Ag2Al2Se3Te (C2) by optB86b-vdW -> hole effective mass mh* harmonically averaged over directions 0.320 m₀
Li4HgSb2 (R-3m) by GGA-PBEsol -> hole effective mass mh* harmonically averaged over directions 0.432 m₀
RbHg2InSe4 (I222) by GGA-PBEsol (remark: doubtful) -> hole effective mass mh* harmonically averaged over directions 1.367 m₀
KLiTlSb (R3m) by AM05 (remark: doubtful: the gap is so narrow that the bands may be inverted) -> hole effective mass mh* harmonically averaged over directions 0.413 m₀
LiSb3O4F2 (Amm2) by PBEsol+D3 -> hole effective mass mh* harmonically averaged over directions 1.309 m₀
YSc3O8 (Cm) by r²SCAN (remark: doubtful) -> hole effective mass mh* harmonically averaged over directions 2.237 m₀
BaPbTe2 (R-3m) by r²SCAN -> hole effective mass mh* harmonically averaged over directions 0.418 m₀
BaLuO6Cl (P312) by TASK (remark: doubtful) -> hole effective mass mh* harmonically averaged over directions 4.025 m₀